crystal, space group, system, method, remark, result
Ta8Nb2Pd, C2/m, -0.8% uniaxial strain along [010], SevenNet-0 (machine-learned potential), -, atomic volume 18.0 Å³/atom
Ru₄WTa₅, No. 123, -, HSEsol, -, calculated electronic band gap 0.00 eV
AuPdV, No. 47, -, r2SCAN meta-GGA, -, density of states within about 0.2 eV of the Fermi energy 0.699 states/eV per atom
ScSi, No. 62, -, r²SCAN-L, -, atomic volume 17.9 Å³/atom
CoPtNi6Si8, Pm, -3% biaxial strain in the (001) plane, GFN1-xTB (tight binding), doubtful: it relaxed to a cell whose proportions differ from the given one's by over 8%, atomic volume 13.6 Å³/atom
In₂Mo₂C, No. 194, -, r2SCAN meta-GGA, -, density 8.633 g/cm³; mean NN distance 2.409 Å; cell length a 3.160 Å; c-axis length 19.28 Å; average In-site bond length (10 nearest neighbors) 3.059 Å
tetragonal BaO2, I4/mmm, -, r2SCAN meta-GGA, -, calculated minimum direct energy gap 2.743 eV
Al₂Ga₃InFe₆, No. 8, -, MS0, -, density of states within about 0.4 eV of the Fermi energy 0.450 states/eV per atom; spin polarisation of the electronic states near the Fermi level -32.23 %; largest on-site spin moment 1.906 μ_B
ordered PbCdS₁.₅Te₀.₅, No. 38, -, GGA-PBEsol, -, effective mass of electrons 0.36 m_e
Ce₂N₂Cl₅, No. 65, -, SevenNet-0 (machine-learned potential), -, VRH shear modulus G 8.74 GPa; Young's modulus (Voigt–Reuss–Hill average) 23.11 GPa; Voigt-Reuss-Hill Poisson ratio ν_VRH 0.322; longitudinal wave speed cL in a polycrystal 3.331 km s⁻¹; aggregate shear-wave velocity VS 1.707 km s⁻¹; Debye temperature ΘD from the average sound velocity 183.5 K
ZnS, No. 156, "(101̄0) biaxial strain, ε∥ = +2%, ε⊥ = 0", PET-OMAD-S (machine-learned potential), -, energy difference ΔE with respect to the unstrained lattice 8.117 meV per atom; average in-plane stress (tensile positive) 3.250 GPa
YPt5As, P4/mmm, -, WC, -, density of states within about 0.2 eV of the Fermi energy 0.281 states/eV per atom